Computed values

With r²SCAN shifted to the HSE06 gap, we obtain for Bi10Mo3O24 (space group C2, no. 5) a refractive index at 589 nm (at 4° from c) of 2.34, a refractive index at 589 nm (along b) of 2.35 and a refractive index at 589 nm (nearly perpendicular to the bc plane) of 2.36.

With DFT-r2SCAN, we obtain for CrAs (space group P63/mmc, no. 194) a mean Bader basin volume (Cr) of 11.0 Å³ and a mean Bader basin volume (As) of 22.4 Å³.

Calculations on Eu(OH)Br (space group C2/m) with DFT-r2SCAN yield an electrons per atom (filled shells, H 1s) of 0.3, a band centre from the valence band top (filled shells, H 1s) of -9.05 eV, an electrons per atom (filled shells, Br 4p) of 5.4 and a band centre from the valence band top (filled shells, Br 4p) of -5.38 eV.

With r²SCAN+rVV10, we obtain for BaBi2SnS6 (space group R3) a gap slope with pressure of -3.1 meV/GPa, a calculated gap slope with log volume of 0.18 eV, a calculated least direct gap slope with log volume of -0.79 eV and a hydrostatic bulk modulus of 55.9 GPa.

With r²SCAN+rVV10, we obtain for C6H3KN8O9 (space group P-1, no. 2) a mean electron mass of 7.30 electron masses.

With r²SCAN+rVV10 shifted to the HSE06 gap, we obtain for TlAgTe3 (space group C2/c) a refractive index at 589 nm (at 44° from c) of 4.51, a refractive index at 589 nm (at 32° from a) of 3.75 and a refractive index at 589 nm (along b) of 5.18.

Calculations on BaY2Pt9 (space group R-3m, no. 166) with DFT-r2SCAN yield a mean interband ε2 from 800 to 2500 nm of 42.

With r²SCAN+SOC, we obtain for BaMgSi (space group Pnma, no. 62) a valence spin splitting of 0.00 meV, a valence spin splitting coefficient α of 0.00 eV Å, a conduction spin splitting of 0.00 meV and a conduction spin splitting coefficient α of 0.00 eV Å.